Crystal	Symmetry	Theory	Calculated bandgap energy [eV]
Li8Ge	I4/mmm	r2SCAN+rVV10	0.00